We ran DFT-PBEsol on MoAl$_{12}$ (space group #204) (r2SCAN lattice parameters and atomic positions) and found that its G/A (ballistic) across (001) is 0.339 ×10¹⁵ S/m², its G/A (ballistic) across (110) is 0.352 ×10¹⁵ S/m² and its G/A (ballistic) across (111) is 0.348 ×10¹⁵ S/m².